{"compound": "cotunnite-type SrH2", "space_group": "Pnma", "method": "optB86b-vdW", "net magnetic moment μ [μ_B/atom]": 0.0}
{"compound": "PoSb2Se2", "space_group": "R-3m", "method": "rev-vdW-DF2", "net magnetic moment μ [μ_B/atom]": 0.0}
{"compound": "Au2BiCa2", "space_group": "Cmmm", "method": "DFT (r2SCAN)", "net magnetic moment μ [μ_B/atom]": 0.0}
{"compound": "In2N", "space_group": "P3m1", "method": "r2SCAN+rVV10", "net magnetic moment μ [μ_B/atom]": 0.0}
{"compound": "F2H2MgSr", "space_group": "Cmc21", "method": "r2SCAN+rVV10", "net magnetic moment μ [μ_B/atom]": 0.0}
{"compound": "beta-gallium oxyhydroxide", "method": "r2SCAN+D4", "net magnetic moment μ [μ_B/atom]": 0.0}
{"compound": "P3Th", "space_group": "P63/mmc", "method": "DFT (r2SCAN)", "net magnetic moment μ [μ_B/atom]": 0.0}
{"compound": "Ag2CCdO4", "space_group": "Pmn21", "method": "r2SCAN+rVV10", "net magnetic moment μ [μ_B/atom]": 0.0}
{"compound": "AgBiCl2Se", "space_group": "Cmcm", "method": "r2SCAN+rVV10", "net magnetic moment μ [μ_B/atom]": 0.0}
{"compound": "B2ClY2", "space_group": "P63/mmc", "method": "r2SCAN+rVV10", "net magnetic moment μ [μ_B/atom]": 0.0}
{"compound": "LiSbSr", "space_group": "P63/mmc", "method": "r2SCAN+rVV10", "net magnetic moment μ [μ_B/atom]": 0.0}
{"compound": "Ag2AsBiCa2", "space_group": "P21/m", "method": "DFT (r2SCAN)", "net magnetic moment μ [μ_B/atom]": 0.0}